Computed values

Within DFT (PBE), TaTiCo6Al4 in Pmm2 (-1.5% biaxial strain in the (001) plane, other dimensions held) is found to have a density of states within about 0.4 eV of the Fermi level of 0.530 states/eV per atom, a spin polarisation near the Fermi level of 27.33 %, a largest spin moment on one atom of 0.601 μB, an energy relative to the unstrained cell of 7.337 meV/atom and a mean in-plane stress, positive in tension of -6.366 GPa.
Within DFT (PBEsol), Ti3Mo3C2N4 in P-3m1 (on the lattice of Hf3Mo3C2N4) is found to have a density of states within about 0.4 eV of the Fermi level of 0.518 states/eV per atom.
hexagonal W6AlSiC4 in P-6m2, No. 187 (+2% uniaxial strain along [1-100]) was studied in DFT (PBEsol), where its density of states within about 0.4 eV of the Fermi level equals 0.595 states/eV per atom, its energy relative to the unstrained cell equals 4.347 meV/atom and its uniaxial stress, positive in tension equals 5.797 GPa.
tetragonal FeYAsS in P4/nmm, No. 129 (spins ferromagnetic) was studied in DFT (PBE), where its density of states within about 0.4 eV of the Fermi level equals 0.598 states/eV per atom, its spin polarisation near the Fermi level equals -53.13 % and its largest spin moment on one atom equals 1.869 μB.
Within WC, monoclinic HfWO4 in P2_1/c, No. 14 is found to have a density of states within about 0.4 eV of the Fermi level of 0.555 states/eV per atom.
Within revPBE, rhombohedral Ti8C5 in R-3m, No. 166 is found to have a density of states within about 0.4 eV of the Fermi level of 0.515 states/eV per atom.
trigonal AlB5N5P in P3m1, No. 156 was studied in rev-vdW-DF2, where its density of states within about 0.4 eV of the Fermi level equals 0.278 states/eV per atom.
Within vdW-DF-cx, trigonal ordered Hf0.8Zr0.2Se1.8Te0.2 in P3m1, No. 156 is found to have a density of states within about 0.4 eV of the Fermi level of 0.128 states/eV per atom.